Formula; Space group; Method; Heat of formation [eV per atom]
Ag2ZnSb; I4/mmm; r²SCAN+rVV10; 0.13
orthorhombic Au2 O5 Ru1; Pbam; DFT-r2SCAN; -0.48